With PET-OMat-S (machine-learned potential), we obtain for Mg₄LaIr₂ (P4₂/mnm) a lowest zone-center optical phonon frequency (negative if imaginary) of 63.57 cm-1. Calculations on SrReF6 (Fm-3m) with GGA-PBEsol yield a lowest zone-center optical phonon frequency (negative if imaginary) of 14.17 cm-1. With GGA-PBEsol, we obtain for FrScSe₂ (P6₃/mmc) a lowest zone-center optical phonon frequency (negative if imaginary) of 36.45 cm-1. Calculations on Ru₂Ni₃Al₅ (Cmmm) with GGA-PBEsol yield a lowest zone-center optical phonon frequency (negative if imaginary) of 95.53 cm-1. With GGA-PBEsol, we obtain for Y₃RhPd₂InSn₂ (Amm2) a lowest zone-center optical phonon frequency (negative if imaginary) of 91.65 cm-1. Calculations on RhCu₅ (R32) with MACE-MPA-0 (machine-learned potential) yield a lowest zone-center optical phonon frequency (negative if imaginary) of 100.9 cm-1. Calculations on Mn₅Si (P-62m) with PET-OMat-S (machine-learned potential) yield a lowest zone-center optical phonon frequency (negative if imaginary) of 134.8 cm-1. With GGA-PBEsol, we obtain for Pd₅Ni₇ (C2/m) a lowest zone-center optical phonon frequency (negative if imaginary) of 66.65 cm-1. With GGA-PBEsol, we obtain for PtAu₅Cu₆ (Immm) a lowest zone-center optical phonon frequency (negative if imaginary) of 66.99 cm-1. With PET-OMAD-S (machine-learned potential), we obtain for Ta₅Pd (P4/mmm) a lowest zone-center optical phonon frequency (negative if imaginary) of 69.08 cm-1. With GGA-PBEsol, we obtain for Sr₂MgAu (P4/mmm) a lowest zone-center optical phonon frequency (negative if imaginary) of 73.04 cm-1. With GGA-PBEsol, we obtain for NiAl5 (P4/mmm) a lowest zone-center optical phonon frequency (negative if imaginary) of 75.23 cm-1. Calculations on Sn3Ge2Se10 (C2/m) with rVV10 yield a lowest zone-center optical phonon frequency (negative if imaginary) of 28.53 cm-1. Calculations on MgCdZnS₃ (P6₃mc) with GGA-PBEsol yield a lowest zone-center optical phonon frequency (negative if imaginary) of 27.21 cm-1. Calculations on Ti₂WCu₄Al (P2₁/m) with GGA-PBEsol yield a lowest zone-center optical phonon frequency (negative if imaginary) of 79.35 cm-1. Calculations on YNiSn (P-62m) with GGA-PBEsol yield a lowest zone-center optical phonon frequency (negative if imaginary) of 99.41 cm-1.